- SnSiAs2S2 [P1]: r2SCAN (remark: doubtful: it includes the strain energy of another functional's geometry) ΔH_mix relative to SiAsS (P-1) and SnAsS (P-1) 5.098 meV/atom